Computed values

* MgO (Fm-3m), Al on Mg's site next to Li on Mg's site, in its lowest form at each charge: DFT-HSE06 (remark: the supercell may bias an open shell's anisotropy; a charge isn't stable at this strain; not checked against measurements) ΔE_f at -2% biaxial strain in the (001) plane, lowest-energy defect orientation, q = +1, E_F = E_VBM -104 meV
* cubic diindium trioxide, Hf(In)-N(O) complex, most stable geometry for each charge state: DFT-HSE06 (remark: the pair may not be bound; the supercell may bias an open shell's anisotropy; a charge isn't stable at this strain; not checked against measurements) ΔE_f at -2% biaxial strain in the (001) plane, lowest-energy defect orientation, q = +1, E_F = E_VBM 26 meV, ΔE_f at +2% biaxial strain in the (001) plane, lowest-energy defect orientation, q = +1, E_F = E_VBM -57 meV, ΔE_form (-1% strain, uniaxial stress ∥ [110], q = +1, E_F at VBM, most stable orientation) 4 meV